Computed values

TaCo₂B₃ (space group Pnma, No. 62) | DFT-r2SCAN | density: 10.38 g/cm³ | energy above competing phases: 11 meV/atom | cohesive energy: 6.47 eV/atom | states at Fermi level: 0.34 per eV per atom
ScGaO₃ (space group C2/m, No. 12) | DFT-r2SCAN | density: 4.59 g/cm³ | energy above competing phases: 0 meV/atom | cohesive energy: 6.05 eV/atom
HfNi12Zn3 (space group Im-3m) | DFT-r2SCAN | density: 9.81 g/cm³ | energy above competing phases: 24 meV/atom | cohesive energy: 4.36 eV/atom | states at Fermi level: 0.54 per eV per atom
Ta₄GaC₂ (space group Cmcm, No. 63) | DFT-r2SCAN | density: 14.16 g/cm³ | energy above competing phases: 63 meV/atom | cohesive energy: 7.69 eV/atom | states at Fermi level: 0.37 per eV per atom